Calculated properties

## As₂Ni₄Yb (001) (P4₂/mnm), 3.7 Å thick
PET-OMat-S (machine-learned potential) results
E_surf: 1.36 J/m2

## In₄SnTe₅ (100) (I4/mmm), 6.6 Å thick
PET-OMAD-S (machine-learned potential) results
E_surf: 0.42 J/m2

## Ag₆MgPd₂ (100) (C2/m), 11.5 Å thick
r²SCAN+rVV10 results
remark: doubtful: it includes the strain energy of another functional's geometry
E_surf: 1.39 J/m2

## Pd₇V (100) (I4/mmm), 7.7 Å thick
r²SCAN+rVV10 results
remark: doubtful: it includes the strain energy of another functional's geometry
E_surf: 2.15 J/m2

## GeLaTa (100) (P4/nmm), 4.0 Å thick
MACE-MPA-0 (machine-learned potential) results
E_surf: 1.27 J/m2

## AsCaPPd₂ (100) (I4mm), 8.4 Å thick
WC results
remark: doubtful: it includes the strain energy of another functional's geometry
E_surf: 1.08 J/m2

## F₈NiY₂ (110) (C2/m), 16.5 Å thick
DFT-PBEsol results
E_surf: 1.02 J/m2

## BaCu₂HfSe₄ (001) (I222), 12.7 Å thick
DFT-PBEsol results
E_surf: 0.23 J/m2

## La₅RuTe₄ (001) (I4/m), 9.6 Å thick
hybrid DFT (HSE06) results
remark: doubtful: it includes the strain energy of another functional's geometry
E_surf: 0.42 J/m2

## L12 Rh₃Sc (111), 9.0 Å thick
hybrid DFT (HSE06) results
remark: doubtful: it includes the strain energy of another functional's geometry
E_surf: 1.95 J/m2

## La₄N₂SSe₂ (010) (C2/m), 6.0 Å thick
DFT (r2SCAN) results
E_surf: 1.15 J/m2

## CuFePd₂ (100) (I4/mmm), 9.7 Å thick
PET-OMat-S (machine-learned potential) results
E_surf: 1.67 J/m2

## C₄HfZr₄ (101) (I4/m), 11.8 Å thick
PET-MAD-S 1.6 (machine-learned potential) results
E_surf: 2.56 J/m2

## FrLuS₂ (112̄0) (R3̄m), 4.0 Å thick
hybrid DFT (HSE06) results
E_surf: 0.29 J/m2

## Ir₂RuW₃ (101) (P4/mmm), 5.4 Å thick
r²SCAN+SOC results
E_surf: 3.09 J/m2

## Al₂CaSe₄ (100) (I422), 14.9 Å thick
WC results
remark: doubtful: it includes the strain energy of another functional's geometry
E_surf: 0.20 J/m2

## Ge₃SeSn₂Te₄ (100) (Imm2), 4.2 Å thick
DFT-PBEsol results
E_surf: 0.25 J/m2

## In2Ga2N3As (Cm), (010) surface, 3.4 Å film
PET-OMat-S (machine-learned potential) results
E_surf: 0.36 J/m2

## CTiV (110) (I4₁md), 8.5 Å thick
PET-OMat-S (machine-learned potential) results
E_surf: 2.03 J/m2

## CaPd₂Zn₂ (100) (I4/mmm), 4.1 Å thick
DFT-PBEsol results
E_surf: 1.11 J/m2

## Au₅Ta (100) (C2/m), 11.9 Å thick
MACE-MPA-0 (machine-learned potential) results
E_surf: 0.78 J/m2

## EuC2 (I4/mmm), (100) surface, 5.7 Å film
MACE-MPA-0 (machine-learned potential) results
E_surf: 1.21 J/m2

## Ba₃Cl₂Sn (010) (Immm), 9.9 Å thick
MS-B86bl results
remark: doubtful: it includes the strain energy of another functional's geometry
E_surf: 0.26 J/m2

## Nb₂O₈RuW (010) (Cmmm), 6.9 Å thick
DFT-PBEsol results
E_surf: 1.20 J/m2